Task: estimate the r²SCAN+rVV10 result for PdRbCs₂O₂ in Pnnm, no. 58.
Answer: average volume per atom 27 Å³/atom

Q: What does r²SCAN+rVV10 give for KMnSe2 in P-1?
A: The average volume per atom is 29 Å³/atom.

Task: estimate the r²SCAN result for TiCr₂Na₃S₆ in C2/m, no. 12.
Answer: average volume per atom 18 Å³/atom

Q: What does r²SCAN give for Mg₂CaSr in Fm3̄m, no. 225?
A: The average volume per atom is 34 Å³/atom.

Task: estimate the r²SCAN result for CuLa₄Si₃ in Pmm2, no. 25.
Answer: average volume per atom 26 Å³/atom

Task: estimate the r²SCAN result for Sc2RhAg in P4/mmm.
Answer: average volume per atom 18 Å³/atom

Q: What does r²SCAN+rVV10 give for TlSmGeS4 in P21/m?
A: The average volume per atom is 25 Å³/atom.

Task: estimate the r²SCAN result for In₃Pt₄MgBa₂ in P4̄m2, no. 115.
Answer: average volume per atom 24 Å³/atom

Task: estimate the r²SCAN result for Ru₂CrMg in P4/mmm, no. 123.
Answer: average volume per atom 14 Å³/atom

Task: estimate the r²SCAN result for PuCe₂O₆ in P3̄m1, no. 164.
Answer: average volume per atom 13 Å³/atom

Task: estimate the r²SCAN+rVV10 result for NaK₃Se₂ in Ibam, no. 72.
Answer: average volume per atom 32 Å³/atom

Q: What does r²SCAN give for Pt5Zn in Cmmm?
A: The average volume per atom is 15 Å³/atom.